Calculated properties

Y2Si3O3N4 in P-42_1m, no. 113 was studied in DFT-r2SCAN, where its compression modulus equals 171 GPa. The (141) facet of barium lanthanum oxide (Ba2La2O5) in Pnma, no. 62 was studied in DFT-r2SCAN, where its surface energy per unit area equals 0.74 J/m^2.